BaAlGeF [#156] | HSE | calculated Eg 0.93 eV
MgTeCl6 [#146] | r²SCAN+rVV10 | calculated Eg 3.31 eV
SrBeAsP [#11] | HSE | calculated Eg 0.00 eV
ZnSb2 [P43212] | HSE | calculated Eg 0.65 eV